We ran r2SCAN on OsRuZrSi [#129] and found that its mass density is 11.45 g cm⁻³, its E$_{hull}$ (compound itself excluded from the hull) is 121 meV per atom and its E$_{coh}$ is 6.82 eV/atom.
We ran r2SCAN on NbTi$_7$N$_8$ [#225] and found that its mass density is 5.81 g cm⁻³, its E$_{hull}$ (compound itself excluded from the hull) is 27 meV per atom, its E$_{coh}$ is 6.68 eV/atom and its density of states at the Fermi level is 0.40 per eV per atom.